Calculated properties

DFT-PBE predicts that orthorhombic Sn4Ge3C3 in Imm2, no. 44 has a formation energy of 0.64 eV atom⁻¹.

In the lab, Cu2O (α) shows a formation enthalpy of -166.69 kJ/mol (298 K). SevenNet-l3i5 (machine-learned potential) predicts that orthorhombic Cu2O in Cmcm, no. 63 has a formation energy of -0.32 eV atom⁻¹.

PW91 predicts that orthorhombic NbZrTi2Si8 in Amm2, no. 38 (remark: doubtful: it includes the strain energy of another functional's geometry) has a formation energy of -0.51 eV atom⁻¹.

DFT-PBE gives a nanosheet of TiSe2 a formation energy of -1.12 eV atom⁻¹.

PW91 gives orthorhombic InGaNSb in Pmm2, no. 25 (remark: doubtful: it includes the strain energy of another functional's geometry) a formation energy of 0.15 eV atom⁻¹.

DFT-PBE predicts that rhombohedral Cd2PCl in R-3m, no. 166 has a formation energy of -0.34 eV atom⁻¹.

DFT (LDA) gives rhombohedral MgCdSn2O6 in R3, no. 146 a formation energy of -2.12 eV atom⁻¹.

DFT (LDA) predicts that monoclinic Sn4S2TeSe in Pm, no. 6 (remark: doubtful: it includes the strain energy of another functional's geometry) has a formation energy of -0.39 eV atom⁻¹.

rev-vdW-DF2 predicts that rhombohedral VGe2Bi in R3m, no. 160 has a formation energy of 0.27 eV atom⁻¹.

DFT (LDA) gives tetragonal ThPd2Ge2 in I4/mmm, no. 139 a formation energy of -0.86 eV atom⁻¹.

DFT (LDA) gives SiCO4 in Cmmm a formation energy of -1.34 eV atom⁻¹.

PET-OMat-S (machine-learned potential) gives antiperovskite Lu3InN a formation energy of -1.04 eV atom⁻¹.